Simulation summary

| Formula | Case | Functional | Remark | Result |
|---|---|---|---|---|
| Pca2_1 Hf0.5Zr0.5O2 (001) slab in vacuum (6 cation layers) | P ∥ c, alternating Hf/Zr planes, 3 H2O(ads) per face and 1 H⁺ moved (P+ face → P− face) per 26 Å² | r2SCAN+rVV10 | not checked against measurements | average net cation charge from Bader analysis in cation layer 1, counted from the face with positive bound charge 2.68 e; average net cation charge from Bader analysis in cation layer 2, counted from the face with positive bound charge 2.67 e; average net cation charge from Bader analysis in cation layer 3, counted from the face with positive bound charge 2.67 e; average net cation charge from Bader analysis in cation layer 4, counted from the face with positive bound charge 2.67 e; average net cation charge from Bader analysis in cation layer 5, counted from the face with positive bound charge 2.67 e; average net cation charge from Bader analysis in cation layer 6, counted from the face with positive bound charge 2.69 e |
| unsupported (112) nanosheet comprising 5 cationic layers of t-ZrO2 (P42/nmc) | Miller indices referred to a 3.6 × 3.6 × 5.2 Å cell, clean surface, symmetry-constrained | r2SCAN+rVV10 | not checked against measurements; keeps its phase only while its symmetry is held | mean cation Bader charge QB in cation layer 1 from the surface, averaged over the upper and lower faces 2.59 e; mean cation Bader charge QB in cation layer 2 from the surface, averaged over the upper and lower faces 2.68 e; mean cation Bader charge QB in cation layer 3 from the surface, averaged over the upper and lower faces 2.70 e |
| unsupported (100) nanosheet comprising 10 cationic layers of t-HfO2 (P42/nmc) | Miller indices referred to a 3.6 × 3.6 × 5.2 Å cell, clean surface | r2SCAN+rVV10 | not checked against measurements; it may have no barrier to the lower form; only metastable | mean cation Bader charge QB in cation layer 1 from the surface, averaged over the upper and lower faces 2.61 e; mean cation Bader charge QB in cation layer 2 from the surface, averaged over the upper and lower faces 2.64 e; mean cation Bader charge QB in cation layer 3 from the surface, averaged over the upper and lower faces 2.68 e; mean cation Bader charge QB in cation layer 4 from the surface, averaged over the upper and lower faces 2.67 e; mean cation Bader charge QB in cation layer 5 from the surface, averaged over the upper and lower faces 2.68 e |